DFT results

| Formula | Space group | Case | Functional | Remark | Result |
|---|---|---|---|---|---|
| ZnSiO3 (zinc metasilicate) | Pnma | (100) surface plane, thickness t = 9.8 Å | HISS | doubtful: it includes the strain energy of another functional's geometry | surface energy σ 1.15 J/m^2 |
| Zr5V2C2N5 | P1 | neutral N vacancy (site 5 of 5), 28-atom cell, from the pure elements | r2SCAN | doubtful: the cells may differ in a second way, such as a distortion that only some of them made, so their differences needn't come from the stated change | E_f 3.80 eV |
| SrRuSn3 | I4mm | Al substituting for Sn (6-fold site), 1/15 substitution | r2SCAN+rVV10+SOC | doubtful: it includes the strain energy of another functional's geometry | substitution energy E_sub 0.14 eV |
| Ga2Al3(10-11) surface | R-3m | thickness t = 10.0 Å | r2SCAN | - | work function 4.29 eV |